First-principles data

Crystal	Space group	System	Functional	Remark	Result	expt.
tetragonal AuRhSr$_{4}$	P4/mmm	-	r2SCAN	-	a-axis length 5.250 Å; c 7.496 Å; ρ 5.226 g/cm3; average nearest-neighbor distance ⟨d$_{NN}$⟩ 3.192 Å; average distance between Sr and its 10 nearest neighbours 3.525 Å	-
monoclinic ordered Sn$_{0.5}$Ge$_{0.5}$O$_{2}$(001)	C2/m	d$_{slab}$ = 22.3 Å	HSE06	-	γ$_{surf}$ 0.55 J/m²	-
monoclinic GaV$_{4}$Ta$_{4}$Ge$_{3}$	P2/m	-	PET-OMat-S (machine-learned potential)	-	shear modulus (VRH average) 82.74 GPa; polycrystalline Young's modulus (Hill) 215.9 GPa; max. Γ phonon freq. (computed cell) 403.2 cm^-1; ΔH$_{mix}$ relative to TaVGa (Imma) and TaVGe (Imma) -5.248 meV/atom; Hill-averaged Poisson ratio 0.304; polycrystalline P-wave velocity 5.182 km/s	-
tetragonal Ti$_{5}$SbP$_{2}$	I4/mcm	point defect $\mathrm{Cl_{P}}$, 12.5% Cl-doped	r2SCAN	-	a-axis length 6.574 Å; c 11.76 Å; mean dopant–neighbour distance over the 9 closest atoms 2.611 Å; per-atom volume change ΔV/V$_{0}$ 0.345 %	-
monoclinic ZnSrHg$_{2}$O$_{4}$	P2/m	-	HSE06	doubtful	hole effective mass m$_{h}$* harmonically averaged over directions 1.208 m_e	-
tetragonal SnNbTiHf(110)	P4mm	d$_{slab}$ = 9.9 Å	PBEsol	-	density of states within about 0.2 eV of the Fermi energy 0.964 states/eV per atom	-
tetragonal AgMo$_{7}$	P4/mmm	point defect $\mathrm{B_{i}}^{0}$, 32-atom cell, Ag-rich growth conditions	HSE06	doubtful: it includes the strain energy of another functional's geometry	energy of formation 0.67 eV	-
spinel TiS$_{2}$	-	point defect $\mathrm{Zn_{Ti}}$, substitution level 1/16	HSE06	-	calculated largest energy gap near the Fermi level 0.435 eV; calculated HOMO-LUMO energy gap ΔE$_{HL}$ 0.000 eV	undoped TiS2 (P-3m1): band gap 0.2 eV (approximate, degenerate semiconductor)